crystal  symmetry  expt.  functional  remark  formation energy [eV/atom]
Pt3W  I4/mmm  -  MACE-MPA-0 (machine-learned potential)  -  -0.24
Ru5Si4Ta  P4/mmm  -  GAM  -  -1.10
ordered Zn0.5Hg0.5Se0.5Te0.5  Cm  -  r2SCAN meta-GGA  -  -0.41
Al5Ru  P-62m  -  MACE-MPA-0 (machine-learned potential)  -  -0.32
AsPdTi  P-62m  -  TPSS  doubtful: it includes the strain energy of another functional's geometry  -0.74
Be2SnGeAs4  I-4  -  GGA-PBEsol  -  -0.15
O6V2Zn  C2  -  HSE06 hybrid DFT  -  -2.22
YClBr2  C2/m  -  DFT-LDA  -  -2.32
Al4CuPtRh2  C222  -  r2SCAN meta-GGA  -  -0.90
MoS2Se2Sn  P-6m2  -  RPA@r2SCAN  -  -0.49
TiPt2Se4Te2  P-3m1  -  r2SCAN+rVV10  -  -0.69
Ge2O6Zr  P-31m  -  r2SCAN+D3(BJ)  -  -2.48
LiSe2Y  R3m  -  RPA@r2SCAN  -  -1.91
TaC  P-62m  TaC (rock-salt, Fm-3m): formation enthalpy = -144.8 kJ/mol (298 K)  r2SCAN+D3(BJ)  -  -0.23
BBa3O3P  P6_3/mmc  -  r2SCAN meta-GGA  -  -2.50
YSc2GaN4  Pmmm  -  HSE06 hybrid DFT  -  -1.44
ordered Y2Si1.5Ge0.5O7  Pm  -  MACE-MPA-0 (machine-learned potential)  -  -3.22
MgPbSn4Se5S  Pm  -  GGA-PBEsol  -  -0.57
Cl3NaZn  R-3  -  MACE-MPA-0 (machine-learned potential)  -  -1.47
SnZn4Se4Te  R3m  -  r2SCAN meta-GGA  doubtful: it includes the strain energy of another functional's geometry  -0.50
AlAsIn5Sb5  P3m1  -  HSE06 hybrid DFT  doubtful: it includes the strain energy of another functional's geometry  -0.24
Ag2AlCu  P4mm  -  r2SCAN+SOC  doubtful: it includes the strain energy of another functional's geometry  -0.06
As2GaTi6  P-62m  -  r2SCAN+SOC  -  -0.79
AuBaScTe3  Cmcm  -  HSE06 hybrid DFT  -  -1.32